the reaction (CH3)3CNH2* → CH3C(CH2)(CH3)NH2* + H* on Mo(110) precovered with 1.8 CH2CHCHCH2 per nm², 1.12 nm² cell by harmonic transition-state theory on r²SCAN+rVV10//rev-vdW-DF2 (remark: the same calculation in rev-vdW-DF2 missed its lab check on clean surfaces' barriers; the layer has a lower arrangement that the search missed; may be too fast, as any rise to the separated fragments isn't counted) → log10 of the forward rate constant in s⁻¹ (200 °C) 7.3, log10 of the forward rate constant in s⁻¹ (300 °C) 8.1, log10 of the forward rate constant in s⁻¹ (400 °C) 8.8
the reaction CH3C(CH)(O)O* → CH3C(C)(O)O* + H* on Ir(100) by harmonic transition-state theory on RPBE//rev-vdW-DF2 → log10 of the forward rate constant in s⁻¹ (200 °C) 6.9, log10 of the forward rate constant in s⁻¹ (300 °C) 8.1, log10 of the forward rate constant in s⁻¹ (400 °C) 8.9, log10 of the backward rate constant in s⁻¹ (300 °C, per site at unit coverages) 7.1
elementary step cyclo[CH(CH2CH3)CH2CH2CH2CH2]* → cyclo[C(CH2CH3)CH2CH2CH2CH2]* + H* on the Rh(100) surface by harmonic transition-state theory on RPBE//rev-vdW-DF2 (remark: the reactant is unbound in this method, so this means little) → log10 of the forward rate constant in s⁻¹ (200 °C) 2.4, log10 of the forward rate constant in s⁻¹ (300 °C) 4.2, log10 of the forward rate constant in s⁻¹ (400 °C) 5.4
SiH2I2(a) → SiH2I(a) + I(a) on CoSi2(110)-Co/Si by harmonic transition-state theory on rev-vdW-DF2 (remark: this method missed its lab check on barriers; it probably has a faster way to split) → log10 of the forward rate constant in s⁻¹ (200 °C) 10.0, log10 of the forward rate constant in s⁻¹ (300 °C) 10.5, log10 of the forward rate constant in s⁻¹ (400 °C) 10.8, log10 of the backward rate constant in s⁻¹ (300 °C, per site at unit coverages) 0.2, log10 of the reaction probability per collision from the gas (300 °C) 0.0